DFT results

We ran PBEsol+DMFT on phosphorus replacing sulfur (P_S) (5-fold site) in Mn2SnS4 (Cmmm) (1/16 substitution) and found that its largest long-lived d-shell local moment in the paramagnetic state is 4.769 μB and its instantaneous d-shell moment (maximum over sites) is 4.793 μB.
We ran PBEsol+DMFT on the (10-10) surface plane of dinickel silicide (P-62m) (film thickness 5.5 Å) and found that its largest long-lived d-shell local moment in the paramagnetic state is 0.162 μB, its instantaneous d-shell moment (maximum over sites) is 0.986 μB and its quasiparticle mass enhancement factor m*/mb is 1.431.
When ordered Zr0.25Ti0.75N (I4/mmm) is calculated with PBEsol+DMFT, the largest long-lived d-shell local moment in the paramagnetic state is 0.118 μB, the instantaneous d-shell moment (maximum over sites) is 1.442 μB and the quasiparticle mass enhancement factor m*/mb is 1.196.
We ran PBEsol+DMFT on TiNb2Mo (Fm-3m) and found that its largest long-lived d-shell local moment in the paramagnetic state is 0.294 μB, its instantaneous d-shell moment (maximum over sites) is 1.753 μB and its quasiparticle mass enhancement factor m*/mb is 1.167.